Simulation summary

ωB97X-D3(BJ) predicts that the TS of the ligand exchange InF$_{3}$(g) + GeH$_{4}$(g) → InHF$_{2}$(g) + GeH$_{3}$F(g) (reaction path with spin multiplicity 1) has a bond-forming Ge···F distance of 2.04 Å and a Mayer bond order (MBO) of the Ge–F bond being formed of 0.40.